Formula & Symmetry & System & Method & Remark & Result \\
\hline
ZrCr2Mn & #216 & - & LAK & - & atomic volume 14.1 Å³ per atom \\
ZrIr2Zn & #123 & ε_biax = +1.5% in the (110) plane, all other strains zero & vdW-DF3-opt1 & - & near-Fermi-level density of states (DOS, window half-width ≈ 0.2 eV) 0.238 states/eV per atom; average Fermi velocity 5.704 10⁵ m/s; strain energy Es 10.72 meV atom⁻¹; mean in-plane stress σ∥ (positive = tensile) 7.318 GPa \\
K2HfH6 & #189 & - & BLYP & - & εs 7.8 \\
ordered Zr0.5Ti0.5S2 & #10 & - & HSE06+D3(BJ) & - & atomic volume 19.6 Å³ per atom \\
ZnN2F2 & #12 & - & DFT-LDA & - & formation energy from the elements -1.47 eV per atom \\
ordered YTa0.5Nb0.5Se4 & #5 & - & HSE06 hybrid DFT & - & atomic volume 24.7 Å³ per atom \\
Ba2MgSe2Cl2 & #139 & - & BLYP & - & atomic volume 32.9 Å³ per atom \\
BeZn3S2Se2 & #160 & - & DFT (PBEsol) & without LO-TO splitting & top zone-centre optical mode 582 cm⁻¹ \\
W2VC3 & #8 & - & r2SCAN meta-GGA & - & atomic volume 10.0 Å³ per atom \\
La2Zn3Al & #8 & - & r2SCAN meta-GGA & - & ρ(300 K) 68.5 μΩ·cm \\
orthorhombic Ag3Sn & - & - & HSE06 hybrid DFT & - & near-Fermi-level density of states (DOS, window half-width ≈ 0.2 eV) 0.224 states/eV per atom \\
TiVGe & #139 & -0.5% [100] uniaxial strain & r2SCAN meta-GGA & - & cell length c 13.92 Å; ρ 6.341 g/cm3; mean NN distance 2.579 Å; shortest center-to-vertex distance in the Ge coordination polyhedron 2.596 Å; d_max from Ge to its first coordination shell 2.633 Å; average lateral strain 0.235 % \\
Sn2Si & #74 & - & MACE-MPA-0 (machine-learned potential) & - & atomic volume 29.4 Å³ per atom \\
Ga3Al4Sb7 & #119 & - & DFT (PBEsol) & - & softest optical mode frequency at q = 0 (negative if unstable) 35.45 cm⁻¹ \\
SrMn2F6 & #162 & - & DFT (PBEsol) & - & calculated energy band gap 1.88 eV \\
Al2ScPd2 & C2/m & - & PBEsol+DMFT & - & maximum long-time d-shell magnetic moment in the paramagnetic phase 0.014 μB; highest instantaneous on-site magnetic moment of the d electrons 0.724 μB; quasiparticle mass renormalization 1.007 \\